First-principles data

At the LDA level, LiScO2 (lithium scandate) (space group I4_1/amd, #141) (remark: doubtful: it includes the strain energy of another functional's geometry) shows a formation energy of -3.33 eV/atom.
According to PBE, MoP (space group P-6m2) (+1.2% biaxial strain in the (0001) plane) has a lowest optical phonon at the zone centre (negative if imaginary) of 377.4 cm⁻¹.